DFT results

Calculations on the (011) surface of Pb6CdTeO10 (C2221) (ending in 2 Pb (out of Pb2O2) over 2 O (out of Pb2O2) and PbO, from the bulk band edges) with DFT-HSE06 yield an ionization energy of 5.82 eV. With r²SCAN with HSE06 band edges, we obtain for an Al-on-Mg substitution (Al_Mg) in monoclinic Mg6SeS5 (No. 12) (8j, frac. coords. 0.24 0.33 0.75) a transition level above valence band (+1/0) of 3.26 eV, a transition level below conduction band (+1/0) of 0.28 eV, a transition level above valence band (0/-1) of 3.38 eV and a transition level below conduction band (0/-1) of 0.16 eV. With DFT-r2SCAN, we obtain for the (001) surface of Mn2CoSn (Imm2) (ending in MnSn over Co and, on the other side, ending in Mn over Co) a mean surface energy of 1.31 J/m² and a mean tensile surface stress averaged over directions of 1.2 N/m. With DFT-r2SCAN, we obtain for the (001) surface of SrGeO3 (P-1) (ending in 2 Sr over half a plane of O and O, from the bulk band edges) an electron affinity of 0.75 eV. With r²SCAN with HSE06 band edges, we obtain for a P-on-Zn antisite (P_Zn) in tetragonal ZnNaP (No. 129) (remark: further charges may be stable) a transition level above valence band (-1/-3) of 1.37 eV and a transition level below conduction band (-1/-3) of 0.40 eV. With DFT-HSE06, we obtain for the P-Mg pair (P_N–Mg_Ga) in GaN (remark: Mg_Ga–P_N(+5) may not be converged; Mg_Ga–P_N can rearrange into a lower defect; shallow levels aren't counted) a highest stable charge of 5 e. With DFT-r2SCAN, we obtain for a dilute Cr dopant in orthorhombic Mo2C (No. 60) (remark: it replaces Mo) a heat of solution at saturation of 0.32 eV, a change of volume of -2.2 Å³ per solute atom and a solute moment of 1.9 μB. With r²SCAN+U+rVV10, we obtain for monoclinic V8MgO20 (No. 6) a volume of 12.2 Å³/atom. Calculations on the (11-21) face of trigonal Mg2YbSb2 (No. 164) (terminated by Mg over Sb) with r²SCAN+rVV10 yield an outer atoms move out from slab middle (Mg) of -0.81 Å. Calculations on a Se-on-Al antisite (Se_Al) in tetragonal AlAgSiSe4 (No. 82) (under the most favorable growth conditions for the defect) with r²SCAN+rVV10 with HSE06 band edges (remark: further charges may be stable) yield a formation energy with Fermi level at valence band top (charge +1) of 0.78 eV, a formation energy with Fermi level at valence band top (charge 0) of 1.46 eV, a formation energy with Fermi level at valence band top (charge -1) of 2.72 eV, a formation energy with Fermi level at valence band top (charge -2) of 5.12 eV and a formation energy with Fermi level at valence band top (charge -3) of 7.45 eV. With DFT-r2SCAN, we obtain for a random solid solution of Ti1.5Ta1.5AlC2 (No. 194) a formation energy of -0.80 eV/atom. With DFT-HSE06, we obtain for Sm on Hf's site in Hf3SiO8 (I-42m) (site 2a at 0 0 0) (remark: 4f levels left out) a transition level above valence band (+1/0) of 0.63 eV, a transition level below conduction band (+1/0) of 5.69 eV, a transition level above valence band (0/-1) of 0.74 eV and a transition level below conduction band (0/-1) of 5.58 eV. With DFT-HSE06, we obtain for the Y-O pair (Y_Ca–O_F) in α-CaF2 (remark: the host may rearrange around O_F–Y_Ca(-2)) a transition level above valence band (0/-2) of 9.35 eV and a transition level below conduction band (0/-2) of 0.10 eV. With DFT-r2SCAN, we obtain for a dilute O-on-N substitution (O_N) in cubic Al3Hf3N (No. 227) (remark: with a chemical potential of -3.4 eV for the replaced atom) a heat of solution from its element of -5.01 eV. With r²SCAN+rVV10, we obtain for the (11-1) face of monoclinic C2H4O6P2Sn2 (No. 14) (terminated by Sn (out of SnC) over O, O, half a layer of O, P, HO, Sn, H, H2PO2, C (out of SnC) and C) a surface energy of 0.62 J/m2. Calculations on the (010) surface of RbNaTiO3 (C2/c) (ending in Rb over O, from the bulk band edges) with DFT-r2SCAN yield an ionization energy of 3.54 eV. With DFT-r2SCAN, we obtain for a neutral Cl vacancy in CuGaCl4 (P-42c) (Cl-rich) a unrelaxed formation energy of 3.59 eV and a change of net moment of 1 μB. Calculations on the Sc-F pair (Sc_Zr–F_O) in monoclinic ZrO2 (No. 14) with DFT-HSE06 yield a binding energy (positive if they attract) (F_O(+1) + Sc_Zr(0) → F_O–Sc_Zr(+1)) of 0.18 eV and a binding energy (positive if they attract) (F_O(+1) + Sc_Zr(-1) → F_O–Sc_Zr(0)) of 0.47 eV. With DFT-r2SCAN, we obtain for the (010) face of triclinic Li2Rb2GeO4 (No. 2) (terminated by O over Rb, from the bulk band edges) an ionization energy of 3.95 eV. Calculations on a F-on-O substitution (F_O) in rhombohedral MgBa2C6O6N6 (No. 148) with DFT-HSE06 yield a transition level above valence band (+1/-1) of 3.96 eV and a transition level below conduction band (+1/-1) of 1.73 eV. With r²SCAN+rVV10 with HSE06 band edges, we obtain for C on Sb's site in CaZn2Sb2 (P-3m1) (in the growth that favours it most) a formation energy with Fermi level at valence band top (charge 0) of 2.57 eV and a formation energy with Fermi level at valence band top (charge -1) of 2.58 eV. With DFT-HSE06, we obtain for a Ga-site vacancy (V_Ga) in wolframite-type TaGaO4 (remark: further charges may be stable) a transition level above valence band (+2/0) of 1.32 eV, a transition level below conduction band (+2/0) of 3.86 eV, a transition level above valence band (0/-1) of 1.51 eV, a transition level below conduction band (0/-1) of 3.67 eV, a transition level above valence band (-1/-3) of 1.58 eV and a transition level below conduction band (-1/-3) of 3.61 eV. Calculations on N on Te's site in HgZnTe2 (P-4m2) (in the growth that favours it most) with r²SCAN+rVV10 with HSE06 band edges yield a formation energy with Fermi level at valence band top (charge 0) of 3.68 eV and a formation energy with Fermi level at valence band top (charge -1) of 3.70 eV. Calculations on the (0001) face of rhombohedral VTiO3 (No. 148) (terminated by V over 3 O) with r²SCAN+U yield a moment within spheres of topmost atoms (V) of 1.95 μB.